Calculated properties

A Mn atom occupying an Al lattice site in 2H-aluminum nitride (defect charge -1, spin magnetic moment 5 μB) was studied in HSE, where its distance from Mn to N (the 3 nearest N) equals 2.05 Å, its stretching force constant between Mn and N (the 3 nearest N) equals 7.2 eV/Å², its distance from Mn to N (the 4th nearest N) equals 2.07 Å and its stretching force constant between Mn and N (the 4th nearest N) equals 5.8 eV/Å².